Calculated properties

With r2SCAN, we obtain for a H_i center in vanadium(IV) carbide (VC) (space group Fm-3m) (most stable site, H next to 1 C) (remark: run without spin, though r2SCAN would give the crystal moments) a minimum H-C distance of 1.13 Å and a distance from H to the nearest ideal C lattice site of 1.07 Å.